DFT results

When a (010) thin film of AlGaInAs₃ (~10 Å slab cut parallel to the {100} planes of the tetragonal parent structure) is calculated with HSE06@PBE, the calculated band gap Eg is 1.42 eV.